Within PBEsol, zinc diffusion along the CSL heterointerface of Cu(111) and Ti(0001) (4:3 coincidence cell, rotation angle 30°, Ti strained by -0.6% and -0.6%) (remark: the same calculation in r2SCAN missed its lab check; an idealized interface; may depend on the cell's width) is found to have a migration barrier of the Zn interstitial or interstitialcy (along [-101]) of 0.62 eV and a migration barrier of the Zn interstitial or interstitialcy (along [1-21]) of 0.62 eV.